Simulation summary

CaPbBi2As2O12 (space group C2) by MS-PBEl (remark: doubtful: it includes the strain energy of another functional's geometry) => CaBiAsO6–PbBiAsO6 mixing energy (P312 endmembers as reference) 4.215 meV/atom